* brucite (MgH2O2), 2D form, 1 monolayer: PBE+D3(BJ) cleaving energy 0.59 J m-2
* Bi2 In1 Sb1 Te6, neutral V(Te) defect (site 6 of 6) in a sheet, 20-atom simulation cell, with respect to the elemental phases: DFT-PBE formation enthalpy 1.05 eV